Computed values

Within DFT (r2SCAN), the N–Ga complex (N(O)–Ga(Al)) in alpha-aluminum oxide (charge -1, C1 symmetry) is found to have a mean distance from N to 2 Al neighbours (for the defect's N) of 1.850 Å and a net spin moment of 0 μB.